Au1 Cu1 Ge2 Sr1 (I-4m2), (100) face, 8.7 Å thick film / r2SCAN+SOC / surface energy 0.93 J m⁻²
Al4 Ir1 Ni1 Rh2 (R-3m), (10-10) face, 6.0 Å thick film / HSE06 (remark: doubtful: it includes the strain energy of another functional's geometry) / surface energy 2.12 J m⁻²
Cd2 S3 Zn1 (P63mc), (10-10) face, 10.4 Å thick film / PET-MAD-S 1.6 (machine-learned potential) / surface energy 0.38 J m⁻²
ZrCoCu2 (I4/mmm), (100) surface, 3.6 Å film / PET-OMat-S (machine-learned potential) / surface energy 1.73 J m⁻²
ordered PdSe0.5S1.5 (P21), (100) face, 5.8 Å thick film / rev-vdW-DF2 / surface energy 0.55 J m⁻²
Al3 As3 In2 P2 (Imm2), (100) face, 6.1 Å thick film / SevenNet-0 (machine-learned potential) / surface energy 0.57 J m⁻²
Cd2 O1 S1 (Cmc21), (110) face, 3.5 Å thick film / r2SCAN / surface energy 0.42 J m⁻²
Pb1 Se2 Sr1 (R-3m), (11-20) face, 6.5 Å thick film / LDA (remark: doubtful: it includes the strain energy of another functional's geometry) / surface energy 0.85 J m⁻²
Au3 Ge1 Sb1 (P-1), (010) face, 18.7 Å thick film / PBEsol / surface energy 0.48 J m⁻²
Cd1 S3 Zn2 (Imm2), (100) face, 5.8 Å thick film / PBEsol / surface energy 0.51 J m⁻²
C2 Hf3 N1 (P-3m1), (10-10) face, 8.4 Å thick film / vdW-DF3-opt2 (remark: doubtful: it includes the strain energy of another functional's geometry) / surface energy 4.24 J m⁻²
Zn2Ga3Al3 (Immm), (010) surface, 9.9 Å film / optB88-vdW (remark: doubtful: it includes the strain energy of another functional's geometry) / surface energy 0.59 J m⁻²
Ge2 Hf1 Ta2 Ti1 (I4mm), (100) face, 7.6 Å thick film / PET-OMat-S (machine-learned potential) / surface energy 2.09 J m⁻²
MnCo4Ga5 (P4/mmm), (110) surface, 4.0 Å film / r2SCAN / surface energy 1.36 J m⁻²
IrAuSn4 (P4/mmm), (101) surface, 7.5 Å film / r2SCAN+SOC (remark: doubtful: it includes the strain energy of another functional's geometry) / surface energy 0.53 J m⁻²
Au1 Ni1 Sn3 (P21/c), (110) face, 9.2 Å thick film / LDA (remark: doubtful: it includes the strain energy of another functional's geometry) / surface energy 0.80 J m⁻²
SrMg5In2 (Immm), (010) surface, 4.3 Å film / PET-OMat-S (machine-learned potential) / surface energy 0.57 J m⁻²
Cd2 Hg2 S1 Te3 (R3m), (11-20) face, 11.2 Å thick film / SCAN+rVV10 (remark: doubtful: it includes the strain energy of another functional's geometry) / surface energy 0.25 J m⁻²
Ge1 S3 Sc4 (I4/mmm), (100) face, 10.5 Å thick film / r2SCAN / surface energy 0.68 J m⁻²
Au2 Se4 Si1 Sr1 (I222), (100) face, 16.4 Å thick film / HSE06 / surface energy 0.34 J m⁻²
C1 N3 Nb2 Zr2 (R3m), (11-20) face, 7.9 Å thick film / r2SCAN / surface energy 2.74 J m⁻²
RbReO4 (I41/a), (001) surface, 13.0 Å film / HSE06 / surface energy 0.13 J m⁻²
Cd1 K2 S4 Sn1 (I-4), (100) face, 10.9 Å thick film / LDA (remark: doubtful: it includes the strain energy of another functional's geometry) / surface energy 0.36 J m⁻²
N1 Nb1 Zr1 (P4/nmm), (100) face, 9.9 Å thick film / PET-OMat-S (machine-learned potential) / surface energy 2.06 J m⁻²